Computed values

At the PBEsol ΔSCF on r2SCAN+rVV10 geometries level, a C atom (in C7H12NZr; bonded to 3 H and N; one of 2 alike) of the adsorbed product of the step O-Zr(C5H5)(NMe2)2* → O-ZrH(C5H5)(NMe2)* + MeN=CH2 (earlier: ZrCp(NMe2)3 binds at O-H and loses NMe2 as HNMe2) on (101)-oriented α-cristobalite SiO<sub>2</sub> with a single-silanol surface concentration of 4.9 × 10¹⁴ cm⁻² (coverage 0.61 per nm²) (remark: its lab check passed, but had no case like this; the product may have lower forms) shows a core-level C 1s binding energy (from the vacuum level of the adsorbate-free surface, calibrated to one measured line) of 290.91 eV.